Computed values

crystal & space group & method & result \\
\hline
triclinic C32H28N2O6S2 & P-1 & r2SCAN+SOC & r2SCAN E_g w/ SOC 2.44 eV \\
tetragonal Ta4CoGe & P4/mcc & r²SCAN & Ge 4p PDOS per atom integrated over occupied states 3.0; occupied Ge 4p band centre relative to E_F -4.25 eV \\
Cu2RhSe4 & P2/m & r²SCAN & elastic stiffness constant C44 18.9 GPa; elastic stiffness constant C55 27.6 GPa; elastic stiffness constant C66 35.9 GPa; elastic stiffness constant C15 29.3 GPa; elastic stiffness constant C25 9.0 GPa; elastic stiffness constant C35 23.8 GPa \\
monoclinic YNi8Si3 & C2/c & r²SCAN & formation energy per atom -0.56 eV/atom \\
trigonal NaLiMnCl6 & P312 & r2SCAN+U & hole effective mass m_h* in the (001) plane 15 mₑ; effective mass of holes in the c direction 4.2 mₑ \\
tetragonal BaPr2CoS5 & I4/mcm & r²SCAN & electron band mass 2.10 mₑ \\
B2 uranium monobismuthide & - & r2SCAN+rVV10 & absolute value of the spin moment μ_S at the U site (SOC included) 2.67 μ_B; absolute value of the spin moment μ_S at the Bi site (SOC included) 0.19 μ_B; total spin moment M_spin with spin–orbit coupling (SOC) 3.04 μB per formula unit \\
orthorhombic Na2LiCaCl5 & Cmc21 & r2SCAN+rVV10 & formation energy per atom -2.31 eV/atom \\
monoclinic SrRh2(SeO3)4 & P2/m & r²SCAN & electron band mass 2.00 mₑ \\
tetragonal La2Pt4AuP3 & P-4m2 & r²SCAN & V/N 18.8 Å3/atom \\
tetragonal GdOs2GeSi & I4mm & r²SCAN & gadolinium electric field gradient (V_zz) -20.0 ×10²¹ V/m²; EFG asymmetry (Gd) 0.00; Gd quadrupolar coupling magnitude 613 MHz; highest Gd NQR frequency 307 MHz; germanium electric field gradient (V_zz) 3.34 ×10²¹ V/m²; EFG asymmetry (Ge) 0.00 \\
La2Pt3AlSn4 & P-4m2 & r²SCAN & interband ε_2 at 0.5 eV 53; interband ε_2 at 0.75 eV 24; interband ε_2 at 1 eV 19; interband ε_2 at 1.25 eV 19; interband ε_2 at 1.5 eV 18; interband ε_2 at 2 eV 19 \\